Calculations on holes in CuGeON (Pmc2_1, #26) with HSE06+SOC yield a Seebeck coefficient at 900 K and a carrier concentration of 1e+18 cm⁻³ of 680 uV/K, a Seebeck coefficient at 900 K and a carrier concentration of 1e+19 cm⁻³ of 482 uV/K, a Seebeck coefficient at 900 K and a carrier concentration of 1e+20 cm⁻³ of 285 uV/K and a Seebeck coefficient at 900 K and a carrier concentration of 1e+21 cm⁻³ of 101 uV/K. Calculations on n-type carriers in SnGa2MgN4 (I-42m, #121) with HSE06+SOC yield a Seebeck coefficient at 900 K and a carrier concentration of 1e+18 cm⁻³ of -423 uV/K, a Seebeck coefficient at 900 K and a carrier concentration of 1e+19 cm⁻³ of -232 uV/K and a Seebeck coefficient at 900 K and a carrier concentration of 1e+20 cm⁻³ of -84 uV/K. With HSE06+SOC, we obtain for holes in Se2S (P1, #1) a Seebeck coefficient at 900 K and a carrier concentration of 1e+18 cm⁻³ of 772 uV/K, a Seebeck coefficient at 900 K and a carrier concentration of 1e+19 cm⁻³ of 574 uV/K, a Seebeck coefficient at 900 K and a carrier concentration of 1e+20 cm⁻³ of 376 uV/K and a Seebeck coefficient at 900 K and a carrier concentration of 1e+21 cm⁻³ of 186 uV/K. With r2SCAN+SOC, we obtain for holes in SnBaGeO5 (C2/c, #15) a Seebeck coefficient at 900 K and a carrier concentration of 1e+18 cm⁻³ of 794 uV/K, a Seebeck coefficient at 900 K and a carrier concentration of 1e+19 cm⁻³ of 596 uV/K, a Seebeck coefficient at 900 K and a carrier concentration of 1e+20 cm⁻³ of 398 uV/K and a Seebeck coefficient at 900 K and a carrier concentration of 1e+21 cm⁻³ of 199 uV/K. With HSE06+SOC, we obtain for holes in ZnPSeS2 (C2/m, #12) a Seebeck coefficient at 900 K and a carrier concentration of 1e+18 cm⁻³ of 709 uV/K, a Seebeck coefficient at 900 K and a carrier concentration of 1e+19 cm⁻³ of 511 uV/K, a Seebeck coefficient at 900 K and a carrier concentration of 1e+20 cm⁻³ of 314 uV/K and a Seebeck coefficient at 900 K and a carrier concentration of 1e+21 cm⁻³ of 133 uV/K. With r2SCAN+SOC, we obtain for n-type carriers in KIn3Cr2O14H6 (R-3m, #166) (remark: The electrons are so heavy that they may hop rather than move in bands, which the calculation assumes) a Seebeck coefficient at 900 K and a carrier concentration of 1e+18 cm⁻³ of -837 uV/K, a Seebeck coefficient at 900 K and a carrier concentration of 1e+19 cm⁻³ of -638 uV/K, a Seebeck coefficient at 900 K and a carrier concentration of 1e+20 cm⁻³ of -440 uV/K and a Seebeck coefficient at 900 K and a carrier concentration of 1e+21 cm⁻³ of -240 uV/K. Calculations on n-type carriers in Bi2Ag2O2SeS (P4mm, #99) with r2SCAN+SOC (remark: The undoped crystal's own electrons and holes change the coefficient by 10 μV/K or more up to 10¹⁸ per cm³ at 600 K and up to 10¹⁹ at 900 K, and the second set's often at heavier doping and lower temperature too. Those values hang on the gap, and on giving electrons and holes the same relaxation time. r2SCAN usually makes a gap too narrow. HSE06 gives these bands a gap of 0.92 eV) yield a Seebeck coefficient at 900 K and a carrier concentration of 1e+18 cm⁻³ of -198 uV/K, a Seebeck coefficient at 900 K and a carrier concentration of 1e+19 cm⁻³ of -274 uV/K and a Seebeck coefficient at 900 K and a carrier concentration of 1e+20 cm⁻³ of -144 uV/K. With r2SCAN+SOC, we obtain for holes in AgYBaSe2S (Cmcm, #63) a Seebeck coefficient at 900 K and a carrier concentration of 1e+18 cm⁻³ of 656 uV/K, a Seebeck coefficient at 900 K and a carrier concentration of 1e+19 cm⁻³ of 459 uV/K, a Seebeck coefficient at 900 K and a carrier concentration of 1e+20 cm⁻³ of 271 uV/K and a Seebeck coefficient at 900 K and a carrier concentration of 1e+21 cm⁻³ of 126 uV/K. Calculations on holes in Na2U2SiO8F2 (I41/amd) with r2SCAN+SOC yield a Seebeck coefficient at 900 K and a carrier concentration of 1e+18 cm⁻³ of 718 uV/K, a Seebeck coefficient at 900 K and a carrier concentration of 1e+19 cm⁻³ of 520 uV/K, a Seebeck coefficient at 900 K and a carrier concentration of 1e+20 cm⁻³ of 324 uV/K and a Seebeck coefficient at 900 K and a carrier concentration of 1e+21 cm⁻³ of 138 uV/K. Calculations on electrons in FeAs4 (C2/m) with r2SCAN+SOC (remark: The undoped crystal's own electrons and holes change the coefficient by 10 μV/K or more up to 10¹⁸ per cm³ at 300 K, up to 10¹⁹ at 600 K and up to 10²⁰ at 900 K, and the second set's often at heavier doping and lower temperature too. Those values, of which some even have their sign reversed, hang on the gap, and on giving electrons and holes the same relaxation time. r2SCAN usually makes a gap too narrow. HSE06 gives these bands a gap of 0.66 eV) yield a Seebeck coefficient at 900 K and a carrier concentration of 1e+18 cm⁻³ of 32 uV/K, a Seebeck coefficient at 900 K and a carrier concentration of 1e+19 cm⁻³ of -21 uV/K, a Seebeck coefficient at 900 K and a carrier concentration of 1e+20 cm⁻³ of -264 uV/K and a Seebeck coefficient at 900 K and a carrier concentration of 1e+21 cm⁻³ of -182 uV/K. With HSE06+SOC, we obtain for n-type carriers in topaz-type Al2GeO4F2 a Seebeck coefficient at 900 K and a carrier concentration of 1e+18 cm⁻³ of -533 uV/K, a Seebeck coefficient at 900 K and a carrier concentration of 1e+19 cm⁻³ of -336 uV/K and a Seebeck coefficient at 900 K and a carrier concentration of 1e+20 cm⁻³ of -155 uV/K. With r2SCAN+SOC, we obtain for n-type carriers in gamma-Cu3SbS3 (remark: The undoped crystal's own electrons and holes change the coefficient by 10 μV/K or more up to 10¹⁸ per cm³ at 900 K, and the second set's often at heavier doping and lower temperature too. Those values hang on the gap, and on giving electrons and holes the same relaxation time. r2SCAN usually makes a gap too narrow. HSE06 gives these bands a gap of 1.93 eV) a Seebeck coefficient at 900 K and a carrier concentration of 1e+18 cm⁻³ of -666 uV/K, a Seebeck coefficient at 900 K and a carrier concentration of 1e+19 cm⁻³ of -531 uV/K, a Seebeck coefficient at 900 K and a carrier concentration of 1e+20 cm⁻³ of -334 uV/K and a Seebeck coefficient at 900 K and a carrier concentration of 1e+21 cm⁻³ of -143 uV/K.